Relaxed structures from a DFT study of Mg on Pt's site at the 1/2⟨110⟩ 60° dislocation in Pt (Fm-3m)

They can include metastable forms and reference structures, such as a clean host or a free molecule. Learned potentials proposed many of the starting structures, and made any amorphous part.

The defect in the dipole's cell (MgPt629), relaxed in PBEsol with the first 432 atoms held:
630
Lattice="42.2779 0 -0.6929 1.1936 27.1104 0.6847 0 0 8.3149" pbc="T T T"
Pt 24.826 0.915 -0.37
Pt 29.762 0.766 -0.285
Pt 19.886 1.14 -0.294
Pt 26.504 3.087 -0.287
Pt 14.929 1.365 -0.198
Pt 28.166 5.28 -0.194
Pt 23.306 5.441 -0.23
Pt 25.012 7.633 -0.173
Pt 31.406 2.979 -0.138
Pt 41.211 3.319 -0.053
Pt 34.724 0.798 -0.013
Pt 39.685 1.034 0.012
Pt 36.293 3.096 -0.031
Pt 23.578 12.271 -0.046
Pt 20.491 14.74 0.061
Pt 22.11 16.962 0.119
Pt 6.497 8.136 0.16
Pt 23.827 19.183 0.162
Pt 19.104 19.406 0.208
Pt 25.807 21.382 0.175
Pt 20.867 21.591 0.25
Pt 27.601 23.53 0.167
Pt 29.29 25.69 0.233
Pt 3.283 10.302 0.276
Pt 22.611 23.738 0.27
Pt 24.325 25.874 0.278
Pt 1.832 7.935 0.397
Pt 19.376 26.111 0.375
Pt 3.902 3.552 0.641
Pt 0.425 5.613 0.55
Pt 34.325 25.638 0.584
Pt 2.385 1.282 0.67
Pt 5.384 5.79 0.67
Pt 7.409 1.505 0.841
Pt 42.799 23.824 0.782
Pt 39.347 25.862 0.753
Pt 27.291 0.828 1.023
Pt 22.359 1.022 1.047
Pt 17.409 1.259 1.143
Pt 24.053 3.176 1.091
Pt 12.444 1.446 1.191
Pt 28.954 3.017 1.151
Pt 19.124 3.394 1.151
Pt 9.064 3.68 1.159
Pt 25.738 5.352 1.16
Pt 20.866 5.542 1.173
Pt 15.929 5.752 1.247
Pt 22.625 7.728 1.214
Pt 32.248 0.738 1.261
Pt 33.849 3.011 1.324
Pt 14.135 3.605 1.255
Pt 10.762 5.854 1.346
Pt 17.899 7.949 1.26
Pt 13.284 8.148 1.343
Pt 24.306 9.941 1.27
Pt 19.616 10.17 1.302
Pt 37.2 0.908 1.405
Pt 42.171 1.156 1.377
Pt 38.747 3.204 1.353
Pt 8.763 8.133 1.436
Pt 14.958 10.408 1.369
Pt 21.236 12.392 1.36
Pt 16.558 12.638 1.411
Pt 22.828 14.614 1.423
Pt 2.049 26.11 1.411
Pt 7.009 26.345 1.436
Pt 10.299 10.499 1.458
Pt 11.866 12.784 1.473
Pt 18.149 14.861 1.467
Pt 13.451 15.044 1.499
Pt 8.742 15.061 1.545
Pt 19.773 17.083 1.526
Pt 15.062 17.283 1.539
Pt 10.327 17.362 1.539
Pt 7.154 19.589 1.536
Pt 3.893 21.74 1.505
Pt 8.726 21.892 1.52
Pt 5.439 24.047 1.453
Pt 5.625 10.413 1.583
Pt 7.17 12.741 1.56
Pt 4.032 14.919 1.631
Pt 5.595 17.263 1.58
Pt 21.477 19.298 1.577
Pt 2.381 19.417 1.591
Pt 16.719 19.502 1.596
Pt 11.931 19.631 1.558
Pt 23.322 21.483 1.603
Pt 13.566 21.857 1.617
Pt 25.098 23.625 1.606
Pt 10.327 24.161 1.561
Pt 26.805 25.769 1.621
Pt 4.186 8.041 1.68
Pt 18.426 21.693 1.653
Pt 20.14 23.853 1.695
Pt 15.229 24.049 1.711
Pt 31.791 25.648 1.723
Pt 21.849 25.993 1.715
Pt 11.971 26.372 1.709
Pt 16.908 26.219 1.792
Pt 2.878 5.714 1.933
Pt 1.406 3.435 2.005
Pt 4.893 1.414 2.082
Pt 36.84 25.73 2.113
Pt 41.839 25.987 2.124
Pt 6.46 3.672 2.175
Pt 24.826 0.915 2.402
Pt 29.762 0.766 2.487
Pt 19.886 1.14 2.478
Pt 9.943 1.492 2.474
Pt 26.504 3.087 2.484
Pt 21.594 3.28 2.498
Pt 23.306 5.441 2.541
Pt 14.929 1.365 2.573
Pt 31.406 2.979 2.634
Pt 16.637 3.508 2.587
Pt 28.166 5.28 2.577
Pt 18.411 5.65 2.59
Pt 8.079 5.824 2.644
Pt 25.012 7.633 2.599
Pt 20.252 7.835 2.617
Pt 36.293 3.096 2.741
Pt 41.211 3.319 2.719
Pt 11.615 3.668 2.662
Pt 13.394 5.828 2.683
Pt 15.576 8.061 2.684
Pt 21.955 10.049 2.667
Pt 17.285 10.295 2.717
Pt 23.578 12.271 2.726
Pt 34.724 0.798 2.759
Pt 39.685 1.034 2.783
Pt 11.017 8.177 2.773
Pt 12.629 10.482 2.798
Pt 18.898 12.518 2.77
Pt 14.214 12.732 2.826
Pt 20.491 14.74 2.833
Pt 2.986 23.939 2.84
Pt 4.534 26.236 2.789
Pt 6.497 8.136 2.932
Pt 7.97 10.47 2.898
Pt 9.519 12.784 2.899
Pt 15.803 14.967 2.87
Pt 11.096 15.078 2.904
Pt 22.11 16.962 2.891
Pt 17.423 17.193 2.923
Pt 7.96 17.331 2.938
Pt 12.695 17.344 2.923
Pt 23.827 19.183 2.934
Pt 4.767 19.512 2.939
Pt 9.541 19.634 2.925
Pt 25.807 21.382 2.947
Pt 1.466 21.637 2.916
Pt 6.312 21.83 2.886
Pt 11.142 21.902 2.95
Pt 27.601 23.53 2.939
Pt 7.883 24.131 2.87
Pt 9.486 26.403 2.935
Pt 3.283 10.302 3.048
Pt 4.817 12.664 3.001
Pt 6.387 15.004 2.968
Pt 3.231 17.173 3.01
Pt 19.104 19.406 2.98
Pt 14.325 19.58 2.967
Pt 20.867 21.591 3.021
Pt 15.994 21.783 3.035
Pt 22.611 23.738 3.042
Pt 12.779 24.121 3.044
Pt 29.29 25.69 3.004
Pt 24.325 25.874 3.05
Pt 17.681 23.958 3.103
Pt 19.376 26.111 3.147
Pt 1.832 7.935 3.169
Pt 14.443 26.308 3.173
Pt 0.425 5.613 3.322
Pt 2.385 1.282 3.441
Pt 3.902 3.552 3.412
Pt 5.385 5.79 3.442
Pt 34.325 25.638 3.356
Pt 39.347 25.862 3.524
Pt 7.409 1.505 3.613
Pt 42.799 23.824 3.553
Pt 27.291 0.828 3.794
Pt 22.359 1.022 3.818
Pt 17.409 1.259 3.915
Pt 28.954 3.017 3.923
Pt 24.053 3.176 3.863
Pt 19.124 3.394 3.923
Pt 9.064 3.68 3.931
Pt 25.738 5.352 3.931
Pt 20.866 5.543 3.944
Pt 32.248 0.738 4.032
Pt 12.444 1.446 3.963
Pt 14.135 3.605 4.027
Pt 15.929 5.752 4.018
Pt 22.625 7.728 3.986
Pt 17.9 7.949 4.032
Pt 24.306 9.941 4.042
Pt 42.171 1.156 4.149
Pt 33.849 3.011 4.096
Pt 38.747 3.204 4.125
Pt 10.763 5.854 4.118
Pt 13.284 8.148 4.114
Pt 19.616 10.17 4.074
Pt 14.958 10.408 4.14
Pt 21.236 12.392 4.132
Pt 37.2 0.908 4.177
Pt 8.763 8.133 4.208
Pt 10.299 10.499 4.23
Pt 16.558 12.638 4.183
Pt 11.866 12.784 4.245
Pt 22.828 14.614 4.195
Pt 18.149 14.861 4.239
Pt 5.439 24.047 4.225
Pt 2.049 26.11 4.182
Pt 7.009 26.345 4.208
Pt 7.17 12.741 4.331
Pt 13.451 15.044 4.271
Pt 8.742 15.061 4.316
Pt 19.773 17.083 4.298
Pt 15.062 17.283 4.311
Pt 10.327 17.362 4.311
Pt 21.477 19.298 4.349
Pt 7.153 19.589 4.308
Pt 11.931 19.631 4.33
Pt 3.893 21.74 4.277
Pt 8.726 21.892 4.292
Pt 10.327 24.161 4.332
Pt 5.625 10.413 4.355
Pt 4.032 14.919 4.403
Pt 5.595 17.263 4.352
Pt 2.381 19.417 4.362
Pt 16.719 19.502 4.367
Pt 23.322 21.483 4.375
Pt 18.426 21.693 4.425
Pt 13.566 21.857 4.389
Pt 25.097 23.625 4.377
Pt 26.805 25.769 4.392
Pt 4.186 8.041 4.452
Pt 20.14 23.853 4.467
Pt 15.229 24.049 4.482
Pt 31.791 25.648 4.495
Pt 21.849 25.992 4.487
Pt 11.971 26.372 4.48
Pt 16.908 26.219 4.564
Pt 2.878 5.714 4.705
Pt 1.406 3.435 4.777
Pt 4.894 1.414 4.854
Pt 6.46 3.672 4.947
Pt 36.84 25.729 4.884
Pt 41.839 25.987 4.895
Pt 24.826 0.915 5.174
Pt 19.886 1.14 5.25
Pt 9.943 1.492 5.246
Pt 29.762 0.766 5.259
Pt 14.929 1.365 5.345
Pt 26.504 3.087 5.256
Pt 21.594 3.28 5.27
Pt 28.166 5.28 5.349
Pt 23.306 5.441 5.313
Pt 31.406 2.979 5.406
Pt 16.638 3.508 5.359
Pt 11.615 3.668 5.433
Pt 18.412 5.65 5.362
Pt 8.079 5.824 5.416
Pt 25.012 7.633 5.37
Pt 20.252 7.835 5.389
Pt 21.955 10.049 5.439
Pt 34.724 0.798 5.53
Pt 36.293 3.096 5.513
Pt 41.211 3.319 5.491
Pt 13.394 5.828 5.455
Pt 15.576 8.061 5.456
Pt 11.017 8.177 5.545
Pt 17.285 10.295 5.489
Pt 23.578 12.271 5.498
Pt 18.898 12.518 5.542
Pt 39.685 1.034 5.555
Pt 12.629 10.482 5.569
Pt 14.214 12.732 5.597
Pt 20.491 14.74 5.604
Pt 15.803 14.967 5.641
Pt 2.986 23.939 5.612
Pt 7.883 24.131 5.642
Pt 4.534 26.236 5.56
Pt 6.497 8.136 5.703
Pt 7.97 10.47 5.67
Pt 9.519 12.784 5.67
Pt 6.387 15.004 5.739
Pt 11.096 15.078 5.675
Pt 22.11 16.962 5.663
Pt 17.423 17.193 5.695
Pt 7.96 17.331 5.71
Pt 12.695 17.344 5.695
Pt 23.827 19.183 5.705
Pt 4.767 19.512 5.711
Pt 9.541 19.634 5.697
Pt 14.325 19.58 5.739
Pt 25.806 21.382 5.718
Pt 1.465 21.637 5.688
Pt 6.312 21.83 5.658
Pt 11.142 21.902 5.722
Pt 27.6 23.529 5.711
Pt 9.486 26.403 5.706
Pt 3.283 10.302 5.819
Pt 4.817 12.664 5.772
Pt 3.231 17.173 5.782
Pt 19.104 19.406 5.751
Pt 20.867 21.591 5.793
Pt 15.994 21.783 5.807
Pt 22.61 23.738 5.813
Pt 12.779 24.121 5.815
Pt 29.29 25.69 5.776
Pt 24.325 25.874 5.822
Pt 1.832 7.935 5.94
Pt 17.68 23.958 5.875
Pt 19.376 26.111 5.919
Pt 14.443 26.308 5.944
Pt 0.425 5.613 6.093
Pt 34.325 25.638 6.127
Pt 2.385 1.282 6.213
Pt 3.902 3.552 6.184
Pt 5.385 5.79 6.213
Pt 42.799 23.824 6.325
Pt 39.347 25.862 6.296
Pt 7.409 1.505 6.384
Pt 27.291 0.828 6.566
Pt 22.359 1.022 6.59
Pt 24.053 3.176 6.634
Pt 17.409 1.259 6.687
Pt 12.444 1.446 6.735
Pt 28.954 3.017 6.695
Pt 19.124 3.394 6.695
Pt 9.064 3.68 6.702
Pt 25.738 5.352 6.703
Pt 20.866 5.543 6.716
Pt 32.248 0.738 6.804
Pt 14.135 3.605 6.798
Pt 15.929 5.752 6.79
Pt 22.625 7.728 6.758
Pt 17.9 7.949 6.803
Pt 24.306 9.941 6.814
Pt 19.616 10.17 6.846
Pt 37.2 0.908 6.948
Pt 42.171 1.156 6.921
Pt 33.849 3.011 6.867
Pt 38.747 3.204 6.897
Pt 10.762 5.854 6.889
Pt 13.284 8.148 6.886
Pt 14.958 10.408 6.912
Pt 21.236 12.392 6.904
Pt 8.763 8.133 6.98
Pt 10.299 10.499 7.002
Pt 16.558 12.638 6.954
Pt 11.866 12.784 7.017
Pt 22.828 14.614 6.966
Pt 18.149 14.861 7.011
Pt 13.451 15.044 7.042
Pt 3.893 21.74 7.048
Pt 5.439 24.047 6.996
Pt 2.049 26.11 6.954
Pt 7.009 26.345 6.979
Pt 5.625 10.413 7.126
Pt 7.17 12.741 7.103
Pt 8.742 15.061 7.088
Pt 19.773 17.083 7.07
Pt 5.595 17.263 7.123
Pt 15.062 17.283 7.083
Pt 10.327 17.362 7.083
Pt 21.477 19.298 7.12
Pt 2.381 19.417 7.134
Pt 16.719 19.502 7.139
Pt 7.153 19.589 7.08
Pt 11.931 19.631 7.101
Pt 23.322 21.483 7.147
Pt 8.726 21.892 7.063
Pt 25.097 23.625 7.149
Pt 10.327 24.161 7.104
Pt 4.186 8.041 7.224
Pt 4.032 14.919 7.174
Pt 18.426 21.693 7.196
Pt 13.566 21.857 7.16
Pt 20.14 23.853 7.239
Pt 26.805 25.769 7.164
Pt 15.229 24.049 7.254
Pt 31.791 25.648 7.266
Pt 21.849 25.992 7.259
Pt 16.908 26.219 7.336
Pt 11.971 26.372 7.252
Pt 1.406 3.435 7.549
Pt 2.878 5.714 7.477
Pt 4.893 1.414 7.625
Pt 6.46 3.672 7.718
Pt 36.84 25.729 7.656
Pt 41.839 25.987 7.667
Pt 9.943 1.492 8.018
Pt 21.594 3.28 8.042
Pt 16.637 3.508 8.131
Pt 18.411 5.65 8.134
Pt 11.615 3.668 8.205
Pt 8.079 5.824 8.187
Pt 13.393 5.828 8.227
Pt 20.252 7.835 8.16
Pt 15.576 8.061 8.227
Pt 21.955 10.049 8.211
Pt 11.017 8.177 8.317
Pt 17.285 10.295 8.261
Pt 12.629 10.482 8.341
Pt 18.898 12.518 8.314
Pt 4.533 26.236 8.332
Pt 7.97 10.47 8.442
Pt 14.214 12.732 8.369
Pt 9.519 12.784 8.442
Pt 15.803 14.967 8.413
Pt 11.096 15.078 8.447
Pt 6.312 21.83 8.429
Pt 2.986 23.939 8.384
Pt 7.883 24.131 8.414
Pt 4.817 12.664 8.544
Pt 6.387 15.004 8.511
Pt 17.423 17.193 8.467
Pt 7.96 17.331 8.482
Pt 12.695 17.344 8.467
Pt 4.767 19.512 8.483
Pt 9.541 19.634 8.468
Pt 14.325 19.58 8.511
Pt 1.465 21.637 8.46
Pt 11.142 21.902 8.493
Pt 9.485 26.403 8.478
Pt 3.231 17.173 8.554
Pt 15.994 21.783 8.578
Pt 17.68 23.958 8.647
Pt 12.779 24.121 8.587
Pt 14.443 26.308 8.716
Pt 40.857 10.075 -0.265
Pt 42.399 12.441 -0.337
Pt 39.251 14.582 -0.264
Pt 39.349 7.726 -0.171
Pt 36.134 9.894 -0.163
Pt 37.695 12.226 -0.214
Pt 33.006 5.253 -0.098
Pt 37.838 5.403 -0.084
Pt 29.797 7.503 -0.136
Pt 34.576 7.565 -0.116
Pt 31.398 9.771 -0.119
Pt 26.669 9.853 -0.118
Pt 28.284 12.095 -0.079
Pt 32.999 12.106 -0.128
Pt 29.869 14.356 -0.056
Mg 34.555 14.408 -0.141
Pt 25.167 14.496 0.01
Pt 31.433 16.636 -0.045
Pt 32.963 18.991 -0.024
Pt 26.768 16.727 0.05
Pt 28.442 18.985 0.075
Pt 30.983 21.282 0.072
Pt 32.674 23.462 0.268
Pt 36.345 21.348 0.757
Pt 37.83 23.591 0.783
Pt 41.307 21.53 0.871
Pt 39.896 19.206 1.018
Pt 40.049 12.331 1.113
Pt 41.61 14.702 1.054
Pt 38.436 16.835 1.136
Pt 30.591 5.236 1.245
Pt 27.405 7.557 1.227
Pt 36.963 7.63 1.249
Pt 41.733 7.83 1.161
Pt 33.772 9.83 1.249
Pt 38.496 9.97 1.181
Pt 35.342 12.157 1.213
Pt 36.898 14.475 1.179
Pt 35.418 5.314 1.306
Pt 40.267 5.506 1.276
Pt 32.192 7.512 1.268
Pt 29.037 9.795 1.27
Pt 30.641 12.068 1.285
Pt 25.926 12.167 1.322
Pt 32.218 14.359 1.281
Pt 33.761 16.657 1.279
Pt 35.229 18.993 1.254
Pt 27.511 14.403 1.364
Pt 29.099 16.652 1.391
Pt 30.708 18.958 1.415
Pt 24.44 16.838 1.475
Pt 26.15 19.072 1.507
Pt 28.347 21.308 1.507
Pt 30.122 23.47 1.532
Pt 33.66 21.317 1.555
Pt 0.936 10.184 1.742
Pt 2.468 12.556 1.677
Pt 0.868 17.07 1.681
Pt 35.276 23.471 2.023
Pt 40.326 23.708 2.188
Pt 42.272 19.314 2.335
Pt 38.854 21.426 2.258
Pt 42.399 12.442 2.434
Pt 40.791 16.959 2.443
Pt 40.858 10.073 2.506
Pt 39.277 14.586 2.516
Pt 37.541 19.096 2.501
Pt 29.801 7.51 2.635
Pt 39.349 7.723 2.6
Pt 36.139 9.866 2.617
Pt 32.992 12.092 2.641
Pt 37.693 12.227 2.557
Pt 34.56 14.402 2.594
Pt 36.1 16.72 2.599
Pt 33.005 5.253 2.673
Pt 37.839 5.4 2.687
Pt 34.576 7.555 2.654
Pt 31.407 9.786 2.652
Pt 26.669 9.852 2.654
Pt 28.278 12.093 2.692
Pt 29.847 14.356 2.726
Pt 31.435 16.636 2.725
Pt 25.166 14.496 2.782
Pt 26.767 16.728 2.821
Pt 28.44 18.988 2.846
Pt 32.955 19.023 2.759
Pt 30.985 21.286 2.843
Pt 32.674 23.463 3.039
Pt 1.682 14.815 3.073
Pt 36.355 21.346 3.528
Pt 41.306 21.529 3.642
Pt 37.834 23.59 3.553
Pt 41.623 14.704 3.828
Pt 39.895 19.206 3.79
Pt 41.733 7.829 3.933
Pt 40.05 12.326 3.883
Pt 38.442 16.835 3.909
Pt 30.59 5.239 4.016
Pt 40.267 5.506 4.048
Pt 32.191 7.512 4.039
Pt 27.407 7.557 3.998
Pt 36.966 7.615 4.024
Pt 29.037 9.795 4.041
Pt 33.773 9.818 4.023
Pt 38.5 9.968 3.951
Pt 35.339 12.15 3.992
Pt 36.901 14.478 3.961
Pt 35.228 19 4.022
Pt 35.416 5.309 4.079
Pt 30.634 12.068 4.058
Pt 25.923 12.164 4.095
Pt 27.499 14.405 4.138
Pt 32.218 14.358 4.059
Pt 33.761 16.665 4.056
Pt 29.098 16.658 4.162
Pt 24.44 16.838 4.246
Pt 30.701 18.963 4.186
Pt 26.15 19.072 4.279
Pt 28.347 21.308 4.28
Pt 33.675 21.331 4.33
Pt 30.121 23.47 4.304
Pt 2.468 12.557 4.449
Pt 0.936 10.184 4.513
Pt 0.871 17.073 4.453
Pt 35.283 23.472 4.794
Pt 38.852 21.425 5.032
Pt 40.325 23.707 4.959
Pt 42.271 19.313 5.108
Pt 42.399 12.441 5.206
Pt 40.79 16.958 5.217
Pt 40.859 10.073 5.278
Pt 37.693 12.227 5.331
Pt 39.274 14.585 5.269
Pt 37.54 19.094 5.274
Pt 33.005 5.253 5.446
Pt 29.801 7.51 5.408
Pt 34.576 7.555 5.427
Pt 39.349 7.724 5.373
Pt 31.407 9.785 5.424
Pt 26.669 9.852 5.426
Pt 36.14 9.866 5.373
Pt 32.991 12.092 5.419
Pt 34.553 14.404 5.434
Pt 36.099 16.719 5.376
Pt 37.838 5.4 5.46
Pt 28.278 12.093 5.465
Pt 29.846 14.356 5.479
Pt 31.435 16.638 5.499
Pt 32.956 19.033 5.515
Pt 25.167 14.496 5.554
Pt 26.768 16.727 5.594
Pt 28.44 18.987 5.619
Pt 30.985 21.288 5.615
Pt 1.681 14.815 5.846
Pt 32.676 23.461 5.812
Pt 36.346 21.342 6.301
Pt 37.83 23.589 6.325
Pt 41.307 21.53 6.413
Pt 41.61 14.701 6.602
Pt 39.895 19.205 6.562
Pt 41.733 7.829 6.705
Pt 38.497 9.97 6.721
Pt 40.049 12.33 6.654
Pt 36.898 14.474 6.739
Pt 38.436 16.833 6.684
Pt 30.59 5.237 6.787
Pt 40.266 5.506 6.82
Pt 32.191 7.512 6.811
Pt 27.404 7.556 6.77
Pt 36.962 7.63 6.797
Pt 29.037 9.795 6.813
Pt 33.771 9.828 6.796
Pt 30.641 12.068 6.831
Pt 35.341 12.155 6.769
Pt 32.219 14.361 6.841
Pt 33.762 16.656 6.833
Pt 35.227 18.985 6.793
Pt 35.418 5.315 6.851
Pt 25.926 12.167 6.867
Pt 27.512 14.404 6.912
Pt 29.1 16.652 6.933
Pt 24.44 16.838 7.018
Pt 30.707 18.96 6.957
Pt 26.15 19.073 7.051
Pt 28.346 21.307 7.052
Pt 33.661 21.312 7.104
Pt 30.122 23.47 7.076
Pt 2.468 12.556 7.221
Pt 0.868 17.07 7.225
Pt 0.936 10.184 7.285
Pt 35.276 23.469 7.566
Pt 40.326 23.709 7.731
Pt 38.86 21.435 7.802
Pt 42.272 19.313 7.879
Pt 40.785 16.955 7.988
Pt 37.545 19.117 8.042
Pt 36.096 16.71 8.145
Pt 1.68 14.814 8.617
